Calculated properties

Q: What does PW91 give for alpha-quartz silicon(IV) oxide (P3$_{2}$21, trigonal)?
A: The energy relative to the C2221 structure is 7.11 meV/atom.